Within r2SCAN, BaCaCuSi3 (Fmmm) is found to have an absorption of a small sphere in water (400 to 700 nm) of 11 μm²/μm³ and an absorption of a small sphere in water (700 to 1350 nm) of 5.4 μm²/μm³.
Y4Ni3Ga16 (P4/mmm) was studied in r2SCAN, where its absorption of a small sphere in water (400 to 700 nm) equals 10 μm²/μm³ and its absorption of a small sphere in water (700 to 1350 nm) equals 3.6 μm²/μm³.
HfTaMo2 (P4/mmm) was studied in r2SCAN, where its absorption of a small sphere in water (400 to 700 nm) equals 16 μm²/μm³ and its absorption of a small sphere in water (700 to 1350 nm) equals 3.5 μm²/μm³.
MnRh3Zn4 (P4/mmm) was studied in r2SCAN, where its absorption of a small sphere in water (400 to 700 nm) equals 17 μm²/μm³ and its absorption of a small sphere in water (700 to 1350 nm) equals 6.0 μm²/μm³.
Mg2Rh2RuSc5 (P4/mbm) was studied in r2SCAN, where its absorption of a small sphere in water (400 to 700 nm) equals 17 μm²/μm³ and its absorption of a small sphere in water (700 to 1350 nm) equals 4.7 μm²/μm³.
SrZnAl3 (I4mm) was studied in r2SCAN, where its absorption of a small sphere in water (400 to 700 nm) equals 10 μm²/μm³ and its absorption of a small sphere in water (700 to 1350 nm) equals 5.1 μm²/μm³.
Al6Ga12V (R-3) was studied in r2SCAN, where its absorption of a small sphere in water (400 to 700 nm) equals 7.0 μm²/μm³ and its absorption of a small sphere in water (700 to 1350 nm) equals 2.3 μm²/μm³.
O2S2Sc3 (C2/m) was studied in r2SCAN, where its absorption of a small sphere in water (400 to 700 nm) equals 5.7 μm²/μm³ and its absorption of a small sphere in water (700 to 1350 nm) equals 18 μm²/μm³.
Within r2SCAN, AuN2STi4 (P-6m2) is found to have an absorption of a small sphere in water (400 to 700 nm) of 18 μm²/μm³ and an absorption of a small sphere in water (700 to 1350 nm) of 4.9 μm²/μm³.
Within r2SCAN, Ca2IrCu (Amm2) is found to have an absorption of a small sphere in water (400 to 700 nm) of 19 μm²/μm³ and an absorption of a small sphere in water (700 to 1350 nm) of 6.8 μm²/μm³.
Fe2Ga9Sr (P6/mmm) was studied in r2SCAN, where its absorption of a small sphere in water (400 to 700 nm) equals 8.2 μm²/μm³ and its absorption of a small sphere in water (700 to 1350 nm) equals 2.7 μm²/μm³.
CuNbPtRu (Pmmm) was studied in r2SCAN, where its absorption of a small sphere in water (400 to 700 nm) equals 7.5 μm²/μm³ and its absorption of a small sphere in water (700 to 1350 nm) equals 2.3 μm²/μm³.
Zr3Si (I4/mmm) was studied in r2SCAN, where its absorption of a small sphere in water (400 to 700 nm) equals 14 μm²/μm³ and its absorption of a small sphere in water (700 to 1350 nm) equals 4.6 μm²/μm³.
Pt4Si3Zn (Pm) was studied in r2SCAN, where its absorption of a small sphere in water (400 to 700 nm) equals 10 μm²/μm³ and its absorption of a small sphere in water (700 to 1350 nm) equals 5.2 μm²/μm³.
Within r2SCAN, BiCuPd4 (C2/m) is found to have an absorption of a small sphere in water (400 to 700 nm) of 19 μm²/μm³ and an absorption of a small sphere in water (700 to 1350 nm) of 4.6 μm²/μm³.
Within r2SCAN, Al3IrNi2Zr3 (P-62m) is found to have an absorption of a small sphere in water (400 to 700 nm) of 14 μm²/μm³ and an absorption of a small sphere in water (700 to 1350 nm) of 4.6 μm²/μm³.
RbCo2As2 (I4/mmm) was studied in r2SCAN, where its absorption of a small sphere in water (400 to 700 nm) equals 17 μm²/μm³ and its absorption of a small sphere in water (700 to 1350 nm) equals 6.1 μm²/μm³.
MgPd6Pt (Fm-3m) was studied in r2SCAN, where its absorption of a small sphere in water (400 to 700 nm) equals 19 μm²/μm³ and its absorption of a small sphere in water (700 to 1350 nm) equals 2.6 μm²/μm³.
Within r²SCAN+rVV10, CCaMn (P4/nmm) is found to have an absorption of a small sphere in water (400 to 700 nm) of 27 μm²/μm³ and an absorption of a small sphere in water (700 to 1350 nm) of 8.4 μm²/μm³.
Within r²SCAN+rVV10, LiMn3S4F2 (P-3m1) is found to have an absorption of a small sphere in water (400 to 700 nm) of 14 μm²/μm³ and an absorption of a small sphere in water (700 to 1350 nm) of 6.2 μm²/μm³.
AgMgSc (Pnma) was studied in r2SCAN, where its absorption of a small sphere in water (400 to 700 nm) equals 30 μm²/μm³ and its absorption of a small sphere in water (700 to 1350 nm) equals 4.5 μm²/μm³.
Within r2SCAN, TaNbW (Cmcm) is found to have an absorption of a small sphere in water (400 to 700 nm) of 12 μm²/μm³ and an absorption of a small sphere in water (700 to 1350 nm) of 5.0 μm²/μm³.
CuGa3Ge2La3 (P-62m) was studied in r2SCAN, where its absorption of a small sphere in water (400 to 700 nm) equals 12 μm²/μm³ and its absorption of a small sphere in water (700 to 1350 nm) equals 4.0 μm²/μm³.
Within r2SCAN, AsNiSr (P-6m2) is found to have an absorption of a small sphere in water (400 to 700 nm) of 31 μm²/μm³ and an absorption of a small sphere in water (700 to 1350 nm) of 5.6 μm²/μm³.
P3SSc6Se2 (C2/m) was studied in r2SCAN, where its absorption of a small sphere in water (400 to 700 nm) equals 12 μm²/μm³ and its absorption of a small sphere in water (700 to 1350 nm) equals 17 μm²/μm³.
Within r2SCAN, FeIrSnTi (F-43m) is found to have an absorption of a small sphere in water (400 to 700 nm) of 9.9 μm²/μm³ and an absorption of a small sphere in water (700 to 1350 nm) of 4.3 μm²/μm³.
Within r2SCAN, IrPt2Zn4 (Cmmm) is found to have an absorption of a small sphere in water (400 to 700 nm) of 22 μm²/μm³ and an absorption of a small sphere in water (700 to 1350 nm) of 4.4 μm²/μm³.
Within r2SCAN, Ru2Si2Y (I4/mmm) is found to have an absorption of a small sphere in water (400 to 700 nm) of 18 μm²/μm³ and an absorption of a small sphere in water (700 to 1350 nm) of 8.4 μm²/μm³.
Zr2AuGe2 (P4/mbm) was studied in r2SCAN, where its absorption of a small sphere in water (400 to 700 nm) equals 10 μm²/μm³ and its absorption of a small sphere in water (700 to 1350 nm) equals 4.6 μm²/μm³.
Within r2SCAN, Ca3Rh2Sn7 (Cmmm) is found to have an absorption of a small sphere in water (400 to 700 nm) of 19 μm²/μm³ and an absorption of a small sphere in water (700 to 1350 nm) of 6.2 μm²/μm³.
Within r2SCAN, Ga2La3Zn (P-3m1) is found to have an absorption of a small sphere in water (400 to 700 nm) of 16 μm²/μm³ and an absorption of a small sphere in water (700 to 1350 nm) of 3.9 μm²/μm³.
Within r2SCAN, Ba2NiRuGa6 (R-3m) is found to have an absorption of a small sphere in water (400 to 700 nm) of 13 μm²/μm³ and an absorption of a small sphere in water (700 to 1350 nm) of 5.2 μm²/μm³.